{"compound": "Si", "system": "indium–chromium defect pair (In(Si)–Cr(i)), charge +1, spin 2, about Cs symmetry, nucleus: Cr with 9 Si at 2.52 to 2.85 Å and 1 In at 2.61 Å, part of the defect and with the most spin", "method": "DD-PBE0 on HSE06 geometries", "remark": "transition-metal guests' couplings missed their lab check; the orbital term is left out, and may be large", "⁵³Cr isotropic HFCC a_iso [MHz]": 15.4, "b(⁵³Cr) (hyperfine convention A∥ = a_iso + 2b) [MHz]": -2.50}
{"compound": "3C-SiC (F-43m) containing 1.5×10²¹ cm⁻³ of substitutional O_C (3.12% of the C sublattice)", "system": "periodic array of neutral dopants, at the undoped r2SCAN lattice, site symmetry 3m", "method": "r²SCAN", "remark": "not checked against measurements; another form is close in energy, and other methods may prefer it", "change in Fermi level penetration into the conduction band caused by the spin–orbit interaction (undoped host, rigid-band model, matched electron concentration) [eV]": 0.000}
{"compound": "reaction Ni(EtCp)2* → Ni(cyclo[C(CHCH3)CHCHCHCH])(EtCp)* + H* on Al/Ni-terminated NiAl(110) precovered with 2.4 (EtCp) per nm²", "system": "1.64 nm² cell", "method": "harmonic transition-state theory on rev-vdW-DF2", "remark": "this method missed its lab check on clean surfaces' barriers; the barrier may be too high, as the path starts above the reactants' lowest state; the layer rearranges into a higher form than its reference, and a lower one may exist; the search may have missed a lower arrangement of the layer; may be too fast, as any rise to the separated fragments isn't counted", "lg(k_fwd/s⁻¹) at 200 °C": -3.2, "lg(k_fwd/s⁻¹) at 300 °C": -0.5, "lg(k_fwd/s⁻¹) at 400 °C": 1.4, "log10 of the reactive sticking probability at 300 °C, assuming no blocking by the layer": -12.2}
{"compound": "amorphous indium zinc oxide with an atomic In:Zn ratio of 1:2", "system": "O atom (bonded to 4 In; 2.73 Å from the defect) at interstitial H (charge -1; as a hydroxyl; nearest metals Zn at 2.4 Å, Zn at 2.4 Å, In at 2.6 Å, In at 2.7 Å and Zn at 2.7 Å)", "method": "r²SCAN", "remark": "such values missed their lab check; a learned potential made the glass; it may ionize in a larger cell; metals trap two of the electrons, and in HSE06 such forms are almost never as stable as charge +1; includes a lasting rearrangement of the glass", "¹⁷O NMR quadrupolar coupling parameter C_Q [MHz]": -3.31, "quadrupole asymmetry parameter η": 0.14}
{"compound": "amorphous In-Ga-Zn oxide (In:Ga:Zn = 2:1:3)", "system": "O atom (bonded to 2 In and 2 Zn at 1.94 to 2.27 Å), defect-free, quenched sample 4", "method": "HSE06 on r2SCAN geometries", "remark": "such values missed their lab check; a learned potential made the glass; the sign means little, as η is near 1", "¹⁷O NMR quadrupolar coupling parameter C_Q [MHz]": -2.59}
{"compound": "bare m-ZrO2(-111) with adsorbed GaCl3", "system": "coverage 0.75 per nm², intact", "method": "RPBE-D3//r2SCAN+rVV10", "remark": "not checked against measurements; counts from the monomer, though the vapour can be largely dimers", "adsorption energy E_ads (negative = exothermic) [eV]": -2.26}
{"compound": "hafnon (HfSiO4)", "system": "lanthanum–silicon defect pair (La(Hf)–Si(Hf)), charge -2, spin 1/2, about C1 symmetry, nucleus: La with 8 O at 2.29 to 2.46 Å, part of the defect, 3.29 Å from the atom with the most spin", "method": "HSE", "remark": "the isotropic part lacks core polarization", "isotropic hyperfine constant a_iso of ¹³⁹La [MHz]": 5.82, "¹³⁹La dipolar hyperfine term A_dip (A∥ = A_iso + 2A_dip) [MHz]": 0.77}
{"compound": "hydroxylated wurtzite ZnO(0001), with 5.6 bridging OH per nm²", "system": "surface Zn atom (bonded to 4 O, and to O of the adsorbate; 1.1 Å below the adsorbate-free surface's top heavy atom; one of 4 alike) beside reacted HCOOH (split into OH (on Zn) and CHO (on O and Zn)), coverage 0.92 per nm²", "method": "r2SCAN on r2SCAN+rVV10 geometries", "remark": "the slab has an unscreened polarization field; other products may be lower", "ground-state Bader charge of Zn [e]": 1.33, "final-state partial charge on Zn from Bader analysis, including the charge of the core hole [e]": 1.91, "spread of the Zn 2p3/2 initial-state shifts across like atoms (highest minus lowest) [eV]": 0.15}
{"compound": "third intermediate in the aqueous cleavage of the Si-N bond of SiF2-NH in the ring SiF2NH(SiH2NH) (a cluster model of silicon nitride) by water (helped by H3PO4)", "system": "3 further explicit waters, etchant at 1 mol/L, associative path; at this point: adduct", "method": "B3LYP-D4/C-PCM", "distance between the central Si and the leaving N [Å]": 1.786}
{"compound": "polar orthorhombic (Pca21) ZrO2 with Na on 6.25% of the cation sites and compensating vacancies on 4.69% of the O sites", "system": "stress-free, one quasi-random Zr30Na2O61 cell, single domain, axis 1 the long one and 3 along the polarization as counted from fluorite", "method": "GGA-PBEsol", "remark": "not checked against measurements", "piezoelectric strain constant d33 [pm/V]": -0.7, "piezoelectric strain constant d31 [pm/V]": -0.3, "piezoelectric strain constant d32 [pm/V]": -4.0, "piezoelectric strain constant d15 [pm/V]": 0.5, "piezoelectric strain constant d24 [pm/V]": 9.7, "effective piezoelectric coefficient d33,f of a clamped film along c [pm/V]": -2.15}
{"compound": "monoclinic HfO2", "space_group": "P21/c", "system": "In on Hf's site next to Ti on Hf's site, charge 0, spin 1/2, about C1 symmetry, nucleus: Hf with 7 O at 2.03 to 2.24 Å, 3.94 Å from the atom with the most spin", "method": "DD-PBE0 on HSE06 geometries", "remark": "a lower, rearranged state exists", "Voronoi spin population of the atom [electrons]": -0.001}
{"compound": "α-cristobalite SiO2(101) with a single-silanol density of 4.9 nm⁻²", "system": "band of the bend of OH bonded to Si (mixed with the Si-O stretch of OH bonded to Si; motion of the slab's own bonds; the 3rd highest in wavenumber of 3 such; 2 modes per cell) at the reacting site before the step Hf-O-H* + HfCl4 → Hf-O-HfCl3* + HCl (earlier: HfCl4 binds at O-H and loses Cl as HCl, then H2O replaces the grafted group's Cl with OH, releasing HCl (three times)), 1.6 nm² cell", "method": "r2SCAN+rVV10", "remark": "not checked against measurements", "integrated IR absorption intensity per cell, polarised along the surface normal [km/mol]": 54}
{"compound": "reaction Ni(CH2CHCH)* → Ni* + CH2CHCH* on Ni/Si-terminated NiSi(010) (axes b < a < c)", "method": "RPBE//rev-vdW-DF2", "transition-state energy relative to the adsorbed reactant [eV]": 0.81}
{"compound": "WF6 adsorbed on hydroxylated MgO(111), with 13.1 bridging OH per nm²", "system": "coverage 1.09 per nm², intact", "method": "rev-vdW-DF2//r2SCAN+rVV10", "remark": "not checked against measurements; at best metastable, as a reacted form is lower in r2SCAN+rVV10; a bond of the surface opens", "adsorption energy E_ads (negative = exothermic) [eV]": -1.62}
{"compound": "reaction CNH2* → NH2* + C* on Sc/Si-terminated ScSi(010) (axes c < a < b)", "method": "optB88-vdW//rev-vdW-DF2", "remark": "the same calculation in rev-vdW-DF2 missed its lab check", "transition-state energy relative to the adsorbed reactant [eV]": 0.78}
{"compound": "a free-standing (001) film of 6 cation layers cut from monoclinic (P21/c) HfO2", "system": "2×1 cell, bare, doped with 1 Zr for Hf per 53 Å² cell, dopants in the second cation layer", "method": "r2SCAN+rVV10", "remark": "this method missed its lab check", "segregation energy from the film's middle (negative if favorable) [eV per Zr]": -0.019}
{"compound": "H_i in the interfacial region of HfSiO4 on Si(001)", "system": "0.2 Å into the amorphous HfSiO4 from interface 2, the lower (001) face of Si against HfSiO4, bonded to 1 O at charge +1, bonded to 1 Si at charge -1", "method": "HSE", "remark": "one site in one model; this method missed its lab check; includes rebonding", "vertical transition level relative to the Si valence band maximum, q = 0 → -1 [eV]": 1.15, "energy gained by relaxing the defect in charge state -1 from the geometry of charge state 0 [eV]": 0.44, "vertical transition level relative to the Si valence band maximum, q = -1 → 0 [eV]": 0.16, "energy gained by relaxing the defect in charge state 0 from the geometry of charge state -1 [eV]": 0.55, "mass-weighted structural difference between the equilibrium geometries in charge states 0 and -1 [amu^½ Å]": 3.3}
{"compound": "adsorbed Al(CH3)2 on the aluminum-terminated (100) surface of RuAl already bearing 11.2 CO per square nanometer", "system": "1.07 nm² cell", "method": "r2SCAN+rVV10//rev-vdW-DF2", "remark": "the same calculation in rev-vdW-DF2 missed its lab check on clean surfaces; the layer rearranges into a higher form than its reference, and a lower one may exist; an adsorbed state may be short-lived", "E_form (ref. Al(s), CH4(g), H2(g)) [eV]": 1.93}
{"compound": "wurtzite AlN", "space_group": "P63mc", "system": "Be on Al's site next to a vacancy of N, in its lowest form at each charge", "method": "HSE", "remark": "not checked against measurements", "shift of the defect formation energy on -1.5% hydrostatic volume change, q = +1, Fermi level pinned at the valence band maximum [meV]": -27, "shift of the defect formation energy on +1.5% hydrostatic volume change, q = +1, Fermi level pinned at the valence band maximum [meV]": 16, "strain-induced shift in formation energy under -2% in-plane biaxial strain on (001), q = +1, EF = E_VBM [meV]": -211, "strain-induced shift in formation energy under +2% in-plane biaxial strain on (001), q = +1, EF = E_VBM [meV]": 113, "change in defect formation energy at -1% strain under uniaxial stress along [100] for charge state +1, most favorable orientation, Fermi level at the VBM [meV]": -74, "change in defect formation energy at +1% strain under uniaxial stress along [100] for charge state +1, most favorable orientation, Fermi level at the VBM [meV]": 9}
{"compound": "reaction SiH2I2* → SiH2I* + I* on Si-terminated tetragonal MoSi2(112) precovered with 3.6 (Cp) per nm²", "system": "1.65 nm² cell", "method": "optB88-vdW//rev-vdW-DF2", "remark": "the same calculation in rev-vdW-DF2 missed its lab check on clean surfaces' barriers; the layer rearranges into a higher form than its reference, and a lower one may exist; the search may have missed a lower arrangement of the layer", "transition-state energy relative to the adsorbed reactant [eV]": 1.11, "Ea of the reverse step, with the products adsorbed apart as the reference [eV]": 1.11, "ETS relative to the gas-phase reactant [eV]": 0.55}
{"compound": "amorphous InGaZnO_x (In/Ga/Zn molar ratio 1/2/1)", "system": "O atom (bonded to 1 Ga and 2 Zn; 2.96 Å from the defect) at interstitial H (charge +1; as a hydroxyl; nearest metals Ga at 2.4 Å, Ga at 2.5 Å, In at 2.6 Å, Ga at 2.7 Å and In at 3.0 Å)", "method": "r²SCAN", "remark": "not checked against measurements; a learned potential made the glass; without the cell's charged background, about 0.2 eV higher per unit of positive charge; with the core hole its sign may differ", "initial-state O 1s core-level binding energy shift relative to the O average in the defect-free film [eV]": -0.24, "ΔEB(O 1s, initial state) with respect to the same site in the defect-free cell [eV]": 0.00}
{"compound": "amorphous gallium zinc oxide with an atomic Ga:Zn ratio of 5:1", "system": "Ga atom (bonded to 5 O at 1.84 to 2.34 Å), defect-free, quenched sample 8", "method": "HSE06 on r2SCAN geometries", "remark": "such values missed their lab check; a learned potential made the glass; the sign means little, as η is near 1", "⁷¹Ga quadrupole coupling C_Q (eQV_zz/h) [MHz]": 11.2}
{"compound": "gaseous ZnO", "system": "name: zinc monoxide", "method": "G0W0@ωB97X-D3(BJ)//ωB97X-D3(BJ)", "remark": "not checked against measurements; spin-contaminated", "ionization energy of occupied level 8, counted from the highest, degenerate levels grouped [eV]": 27.2, "ionization energy of occupied level 9, counted from the highest, degenerate levels grouped [eV]": 28.8}
{"compound": "scission by aqueous HF2⁻ of the Sn–N bond in a SnF3-NHSn(OH)3 cluster modeling the oxidized surface of tin nitride", "system": "3 further explicit waters, etchant at 1 mol/L, a path on which the metal first binds the new group", "method": "ωB97M-V/SMD//B3LYP-D4", "remark": "this method missed its lab check; the metal has fewer neighbors than in many solids, so may react far more easily than its film; the metal may hold too few waters; ωB97M-V's barriers on metals are below measured ones; forms with a further bridge, which can be much lower, were left out", "gas-phase electronic contribution to the activation free energy at 25 °C [kJ/mol]": 183.8, "contribution of implicit solvation to the free energy of activation at 25 °C [kJ/mol]": -70.6, "ZPE correction to the activation free energy at 25 °C [kJ/mol]": -6.2, "thermal enthalpy contribution to the Gibbs free energy of activation at 25 °C [kJ/mol]": -0.5, "entropic barrier −TΔS‡ at 25 °C [kJ/mol]": 2.6}
{"compound": "the reaction Al(CH3)3Cl* → Al(CH3)3* + Cl* on Al-terminated D023-ZrAl3(110)", "method": "r2SCAN+rVV10//rev-vdW-DF2", "remark": "the same calculation in rev-vdW-DF2 missed its lab check", "transition-state energy relative to the adsorbed reactant [eV]": 0.67}
{"compound": "α-PbO2-type TiO2 with 2 Sc for Ti and 1 W for Ti in 16 formula units", "system": "lowest arrangement found, stress-free", "method": "LDA", "remark": "the same calculation in r2SCAN+rVV10 missed its lab check; the rutile cell can't hold a distortion that may lower it; these methods wrongly put other TiO2 phases below rutile; the α-PbO2-type cell's phonons weren't tested", "ΔE vs. rutile [meV per formula unit]": -33.5}
{"compound": "oxidation of the Ge–Si bond in the SiGe cluster model GeH(SiH3)(OH)-SiH3 by ClO⁻ in water", "system": "3 further explicit waters, etchant at 1 mol/L, an alternative to the lowest path found, one-step oxidation", "method": "PBE0-D3(BJ)/SMD//B3LYP-D4", "remark": "this method missed its lab check; only the oxidant's O transfer was searched, and its Cl transfer may be much faster; ωB97M-V's barriers for Ge and SiGe are far above those from measured etch rates", "effective activation Gibbs energy at 25 °C (maximum rise above the lowest preceding minimum, reactants included) [kJ/mol]": 45.3}
{"compound": "alpha-Al2O3", "system": "aluminum-site tungsten (W(Al)), net spin 3 μB at charge 0 and 2 μB at charge -1", "method": "HSE", "remark": "a lower electronic state was found; a lower state was found; such values missed their lab check", "E(q = 0, Req of q = -1) − E(q = 0, Req of q = 0) [eV]": 1.46, "Huang–Rhys factor for lattice relaxation after the charge-state change -1 → 0, evaluated in charge state 0": 29, "accepting-mode phonon energy ħΩ for charge state 0, along the 0/-1 configuration coordinate [meV]": 42, "E(q = -1, Req of q = 0) − E(q = -1, Req of q = -1) [eV]": 1.19, "Huang–Rhys factor for lattice relaxation after the charge-state change 0 → -1, evaluated in charge state -1": 24, "accepting-mode phonon energy ħΩ for charge state -1, along the 0/-1 configuration coordinate [meV]": 39}
{"compound": "an extra Ga atom in amorphous Ru80P20", "system": "relaxed from the largest voids, mean over sites", "method": "RPBE on r2SCAN geometries", "remark": "not checked against measurements; a learned potential made the glass", "E_sol vs. bulk Ga [eV]": 0.14, "solution energy at the transition state of the lowest-barrier hop (bulk Ga reference) [eV]": 1.11}
{"compound": "Ni interstitial in amorphous SiOCN with an H content of 11%", "system": "charge 0, mean over cells' lowest sites", "method": "r²SCAN", "remark": "the glass is a bond-switching model", "QTAIM charge of Ni [e]": -0.02, "total magnetic moment [μB]": 0.0}
{"compound": "monoclinic YAl3N4", "space_group": "Cm, no. 8", "system": "yttrium-site rhodium (Rh(Y)), an ordered alloy", "method": "HSE", "highest thermodynamically stable charge state [e]": 2, "lower limit of the stable charge states [e]": -2}
{"compound": "reaction of Ni(acac)2 with SiCl4 in the gas phase to give Ni(acac)Cl and SiCl3OC(CH3)(CHC(CH3)(O))", "system": "acac: acetylacetonate", "method": "ωB97X-D3(BJ)", "remark": "a ground state's spin is unsure", "entropy of reaction at 298 K and 1 bar [J/(mol K)]": 20.5, "ZPE contribution to the enthalpy of reaction [kJ/mol]": 1.5}